DFT results

formula  space group  case  functional  remark  result
VSn2S6  -  two-dimensional crystal  PBE  -  near-Fermi-level density of states (DOS, window half-width ≈ 0.2 eV) 0.507 states/eV per atom; maximum spin magnetic moment on a single atom 0.000 μB
cubic Li2AuBi  Fm-3m  -  LDA  -  near-Fermi-level density of states (DOS, window half-width ≈ 0.2 eV) 0.295 states/eV per atom; mean magnitude of the group velocity on the Fermi surface 10.98 10⁵ m/s
ZrReSe4  P-6m2  +0.8% uniaxial strain along [11-20]  PBE+D3(BJ)  -  near-Fermi-level density of states (DOS, window half-width ≈ 0.2 eV) 0.611 states/eV per atom; strain energy per atom -0.034 meV atom⁻¹; uniaxial stress (+ tensile, − compressive) 0.212 GPa
tetragonal Hg5Te3S2  I4/mmm  -  PBEsol  -  near-Fermi-level density of states (DOS, window half-width ≈ 0.2 eV) 0.461 states/eV per atom
trigonal cadmium germanium nitride (CdGeN2)  P3m1  -  LDA  -  near-Fermi-level density of states (DOS, window half-width ≈ 0.2 eV) 0.130 states/eV per atom
orthorhombic Ta2AsP  Imm2  uniaxial strain ε = +3% along [010]  r2SCAN  doubtful: the average over energy may be far from the value at the Fermi level itself, and can even change the other way  near-Fermi-level density of states (DOS, window half-width ≈ 0.2 eV) 0.126 states/eV per atom
Pb3Si  P63mc  -  revPBE  -  near-Fermi-level density of states (DOS, window half-width ≈ 0.2 eV) 0.327 states/eV per atom
cubic PtMnSi  F-43m  -  PBE  -  near-Fermi-level density of states (DOS, window half-width ≈ 0.2 eV) 0.427 states/eV per atom; mean magnitude of the group velocity on the Fermi surface 5.040 10⁵ m/s; spin polarisation of the electronic states near the Fermi level 38.92 %; G_VRH 28.80 GPa; polycrystalline Young's modulus (Hill) 80.84 GPa; elastic stiffness coefficient c11 164.0 GPa